Calculated properties

PET-OMat-S (machine-learned potential) predicts that Rh2CuTi3 in Cmmm has a bulk modulus B of 162 GPa.

PET-OMat-S (machine-learned potential) gives Nb5Ru in P4/mmm a bulk modulus B of 192 GPa.

HSE06 predicts that MoGeSi in I4mm has a bulk modulus B of 207 GPa.

SevenNet-0 (machine-learned potential) predicts that SrCdH2O2F2 in Pm has a bulk modulus B of 59 GPa.